Computed values

Within transition-state theory on ωB97M-V//r²SCAN+rVV10, tetrakis(ethylmethylamido)hafnium adsorbed on a full inhibitor layer of aniline (bound by aniline + OH* → C6H6N* + H2O; 4.2 per nm²), less one molecule per cell, on a-HfO2 (6.7 OH/nm²) (1.19 nm² cell, gas at 10 Pa) (remark: not checked against measurements; crowded by its periodic images; one patch of a glass that a learned potential made; with estimated vibrations) is found to have a log10 of the fractional coverage of physisorbed or chemisorbed intact molecules in equilibrium with the gas at 250 °C, not counting reactions of -6.2.
Within DFT (r2SCAN), MnP-type PdSi (Pnma) (remark: not checked against measurements) is found to have a λ_ep of 0.368, an a-axis transport EPC constant of 0.423, an electron–phonon transport coupling parameter λ_tr for current along b of 0.444, a transport electron-phonon coupling constant λ_tr along c of 0.362 and an ω_log of 16.9 meV.
An O atom (bonded to 4 Al at 1.80 to 2.07 Å; 4.6 Å into the amorphous Al2O3 from the interface) in a stack of amorphous Al2O3 on amorphous InGa3Zn2O8 was studied in r²SCAN ΔSCF on HSE06 geometries (remark: atoms' shifts narrowly missed their lab check; one small model of the interface; includes this model's interface dipole), where its O 1s core-electron binding energy shift (ΔCEBE), with the a-InGa3Zn2O8 interior average set to zero equals 0.65 eV.
CH4 adsorbed on fluorinated wurtzite ZnO(10-10), with 11.9 F per nm² (coverage 0.75 per nm², intact) was studied in ωB97M-V//r²SCAN+rVV10 (remark: not checked against measurements; the surface is metastable, as it has a lower form), where its adsorption energy E_ads (negative = exothermic) equals -0.20 eV.
Ru(EtCp)2 adsorbed on bare bixbyite In2O3(111) (coverage 0.56 per nm², intact) was studied in ωB97M-V//r²SCAN+rVV10 (remark: not checked against measurements), where its adsorption energy E_ads (negative = exothermic) equals -1.41 eV.
Within B3LYP-D4/C-PCM, the intermediate in the aqueous cleavage of the Ge-H bond of Ge(GeH3)2(OH)-H (a cluster model of germanium) by F⁻ (3 further explicit waters, etchant at 1 mol/L, direct path with no adduct; at this point: with the bond broken and a new group on the center) is found to have a distance between the central Ge and the leaving H of 3.457 Å, a new Ge–F bond length of 1.840 Å and a new bond–leaving group bond angle of 90 deg.
Within PBEsol + harmonic transition-state theory on rescaled r²SCAN geometries and vibrations, migration of the H interstitial in tetragonal copper dialuminide (CuAl2) (I4/mcm, tetragonal) (no tunneling, in the fastest direction, along [001], under 1 bar of H2, as if the solution stayed dilute and no compound formed) (remark: not checked against measurements; in at least one functional the barrier is too small to resolve; rough, as the barrier is comparable to kT) is found to have a log10 permeability in atoms/(m·s) at 100 °C of 13.8, a log10 permeability in atoms/(m·s) at 400 °C of 15.8 and a log10 permeability in atoms/(m·s) at 800 °C of 16.8.
An O atom (neighbours Zn at 1.89 Å (which has 5 O), Ga at 1.92 Å (4 O), Zn at 1.97 Å (4 O), In at 2.45 Å (6 O); 3.93 Å from the defect) at an O vacancy (charge +2; the missing O was bonded to 2 In, 1 Ga and 1 Zn; nearest metals In at 2.2 Å, Ga at 2.3 Å, In at 2.3 Å, Zn at 2.9 Å and Zn at 3.4 Å) in amorphous In-Ga-Zn oxide (In:Ga:Zn = 2:1:3) was studied in r²SCAN ΔSCF (remark: not checked against measurements; a learned potential made the glass; includes a lasting rearrangement of the glass; without the cell's charged background, about 0.2 eV higher per unit of positive charge), where its O 1s binding energy relative to the average for oxygen in the defect-free film equals 0.20 eV.
a single gas-phase pair of neutral Cd and Ta atoms (lowest electronic state found, positive if the Ta end is positive) was studied in scalar-relativistic r²SCAN, where its dipole moment at R = 0.9 Å equals 1.14 D, its dipole moment at R = 1 Å equals 1.58 D, its dipole moment at R = 1.1 Å equals 2.20 D, its dipole moment at R = 1.2 Å equals 2.77 D, its dipole moment at R = 1.3 Å equals 3.08 D and its dipole moment at R = 1.4 Å equals 3.06 D.
An O atom (bonded to 1 In and 2 Ga at 1.83 to 2.19 Å) in low-density non-crystalline InGaZnO4 (mass density 5.53 g/cm³) (defect-free, quenched sample 3) was studied in HSE06 on r²SCAN geometries (remark: such values missed their lab check; a learned potential made the glass), where its ¹⁷O QCC (C_Q) equals 5.12 MHz.
Within rev-vdW-DF2, AlH3(N(CH3)3) adsorbed on Al/Ni-terminated NiAl(110) precovered with 12.8 Al per nm² (0.94 nm² cell) (remark: this method missed its lab check on clean surfaces) is found to have an E_ads (negative if bound) of -1.07 eV and an adsorption energy penalty vs. the clean surface (positive = weaker binding) of 0.87 eV.
Within r²SCAN+rVV10, MoF6 adsorbed on bare W(110) (coverage 0.88 per nm², intact) (remark: this method missed its lab check; partly dissociated, with a bond stretched by over 18%; at best metastable, as a reacted form is lower in r2SCAN+rVV10) is found to have an adsorption energy E_ads (negative = exothermic) of -3.31 eV.
Within r²SCAN+rVV10, a surface Si atom (bonded to 2 Si and Ge, and to O of the adsorbate; 1.3 Å below the adsorbate-free surface's top heavy atom) beside reacted N2O (split into N2 (with no bond to the surface) and O (on Si)) on Si0.5Ge0.5(100)-(2×1), with one H on each dimer atom (coverage 0.82 per nm²) (remark: one random arrangement of the alloy; other products may be lower) is found to have a smallest bond length d(Si–Si) of 2.37 Å, a length of the longest silicon–silicon bond of 2.38 Å, an interatomic distance between bonded Si and Ge atoms of 2.38 Å and a Si–O bond length to the adsorbate of 1.65 Å.
Within DD-RSH-CAM, an interstitial W atom (W_i) in anosovite-type tantalum(V) nitride (remark: this charge state isn't settled) is found to have a d_NN(W–N) at q = +6 of 1.97 Å, a d_NN(W–N) at q = +4 of 2.14 Å and a d_NN(W–N) at q = +2 of 2.17 Å.
Within DFT (r2SCAN), Fd-3m Si with [Bi_Si] = 1.5×10²¹ cm⁻³ (3.12% of lattice sites) (periodic array of neutral dopants, at the undoped r2SCAN lattice) (remark: not checked against measurements) is found to have a change in the Fermi level's height above the CBM on including SOC (rigid bands of the undoped host filled with as many electrons) of 0.000 eV.
An interstitial Fe atom (Fe_i) in gallium nitride (GaN) (charge +1, spin 3/2, about C3v symmetry, nucleus: Ga with 4 N at 1.86 to 2.09 Å and 1 Fe at 2.29 Å, 2.29 Å from the atom with the most spin, mean of 3 alike) was studied in hybrid DFT (HSE06) (remark: the isotropic part lacks core polarization), where its Fermi contact term for ⁶⁹Ga equals -35.2 MHz and its b(⁶⁹Ga) (axial hf term, A∥ = a + 2b) equals 0.53 MHz.